DFT results

Formula  Space group  Case  Functional  Result
ScHfZr2N  P4/mmm  -  optB88-vdW  electronic density of states near the Fermi level (within about 0.2 eV) 0.954 states/eV per atom
Hf2TiSe4Te2  P3m1  +6.75% shear, axes [11-20] and [0001]  HSE06+D3(BJ)  electronic density of states near the Fermi level (within about 0.2 eV) 0.156 states/eV per atom; strain energy per atom 7.129 meV/atom; shear stress τ 1.372 GPa